First-principles data

formula & space group & system & method & electron affinity [eV] & experimental value \\
\hline
Ge1 Sn4 Te5(100) surface & No. 79 & thickness t = 4.9 Å & GGA-PBEsol & 4.05 & - \\
SrMg2O3 (strontium magnesium oxide) & No. 71 & (010) facet, thickness t = 4.1 Å & PBEsol+D3 & 1.17 & - \\
CdS (cadmium sulfide) & No. 160 & (11-20) facet, thickness t = 6.2 Å & HSEsol & 3.80 & CdS (P63mc): electron affinity = 4.5 eV (approximate value) \\
Ba3 I2 Si1(010) surface & No. 70 & thickness t = 3.5 Å & GGA-PBEsol & 2.08 & - \\
RbKC2 & Pnma & (010) surface, 14.3 Å film & HISS & 0.64 & - \\
GaVO4 (gallium vanadium oxide) & No. 12 & (001) facet, thickness t = 12.4 Å & HSE & 4.21 & - \\
Mg2PbS3 (magnesium lead sulfide) & - & (11-20) slab, thickness ≈ 8 Å, indices referred to the ordered cell, Hg substituted for the outermost Pb & GGA-PBEsol & 4.92 & - \\
Ag2 Br1 Cl1(010) surface & No. 42 & thickness t = 17.7 Å & HSEsol & 4.12 & - \\
Cs2HOCl & - & (010) film, about 9 Å thick (on the ordered crystal's own axes) & DFT-LDA & 1.70 & - \\
AgCuAl2S4 (silver copper aluminum sulfide) & No. 121 & (100) facet, thickness t = 13.3 Å & r²SCAN+D3(BJ)-ATM & 4.95 & - \\
CdZrF6 (cadmium zirconium fluoride) & No. 225 & (001) facet, thickness t = 8.4 Å & HSEsol & 3.80 & - \\
scheelite ErVO4(001) surface & - & thickness t = 11.0 Å & HSE & 4.13 & - \\